{"formula": "TaGeSb", "sg": "P4/nmm", "xc": "hybrid DFT (HSE06)", "formation energy per atom [eV/atom]": -0.29}
{"formula": "Fr2RbBiH5F", "sg": "I4mm", "xc": "LAK", "remark": "doubtful: it includes the strain energy of another functional's geometry", "formation energy per atom [eV/atom]": -0.53}